interstitial F in amorphous In-Ga oxide (In:Ga = 3:1), charge -1, as a fluoride ion, with F bonded to In at 2.06 Å, In at 2.17 Å by r2SCAN (remark: a learned potential made the glass) => maximum harmonic wavenumber ν̃_max of the defect atoms, host held fixed 426 1/cm, Bader charge of that F -0.77 e